First-principles data

- C5Ca4FeMnNi [Cm]: r²SCAN (remark: doubtful: the cell and its end members may not have kept one structure) E_mix (ref. Ca4FeNi2C5 and Ca4FeMn2C5, both C2/m) 4.710 meV atom⁻¹